## two-dimensional TaOCl2 monolayer with the NbOI2-type lattice, in a form with no polar shift, on the polar form's lattice
DFT (LDA) results
remark: not checked against measurements; it has no polar well
energy relative to the polar form: 0.0 meV per 8-atom cell